DFT results

O_i in low-density a-InGaZnO4 (ρ = 5.24 g/cm³), peroxo site, q = 0 geometry: d(O–Ga) = 1.89 Å, d(O–Zn) = 2.11 Å, d(O′–Ga) = 1.93 Å, d(O′–Zn) = 2.18 Å by HSE06 hybrid DFT (remark: a learned potential made the glass; not checked against measurements, and a related check on crystals missed; a single hole may be bound too weakly; one site in one model; a lower form of another sort isn't counted) => E_CBM - E(−1/0) 0.25 eV, E_CBM - E(−2/−1) 1.92 eV, E(−1/0) - E_VBM 2.23 eV, E(−2/−1) - E_VBM 0.56 eV